T-phase (P42/nmc) ZrO₂ (001) film with 6 layers of metal ions and vacuum on both sides, indexed on a 3.6 × 3.6 × 5.2 Å cell, with 1 NH3 taken up on each face per 26 Å² cell by one-shot HSE06 on r2SCAN+rVV10 orbitals and geometries (remark: not checked against measurements; the film left that phase as it relaxed, and what it became depends on the search) -> surface excess energy per unit area relative to the parent crystal and gaseous NH₃ at 0 K, averaged over both sides 0.719 J m⁻², E_rel w.r.t. monoclinic P21/c bulk and NH₃(g) at 0 K 290.0 meV per cation, [E(slab + n NH₃) − E(bare slab) − n E(NH₃)]/n -0.887 eV
the gas-phase dissociation Rh(Me-amd)(CO)2⁻ → Rh(CO)2 + Me-amd⁻, Me-amd: N,N'-dimethylacetamidinato by ωB97M-V//ωB97X-D3(BJ) (remark: not checked against measurements) -> 0 K dissociation energy 2.37 eV
gaseous Mo(NH2)4 by ωB97M-V//PBE0-D3(BJ) -> energy of the triplet above the singlet 32.0 kJ mol⁻¹
bare TiN(100), bis(ethylbenzene)molybdenum adsorbed on a full inhibitor layer of bis(dimethylamino)dimethylsilane (bound by SiMe2(NMe2)2 → SiC4H12N* + C2H6N*; 1.1 per nm²), 1.78 nm² cell by r2SCAN+rVV10 -> minimum H(molecule)–Ti(surface) distance 3.08 Å, precursor Mo height above the top non-hydrogen atom of the undisturbed layer 2.9 Å, sum of the Bader net atomic charges over the adsorbed molecule -0.01 e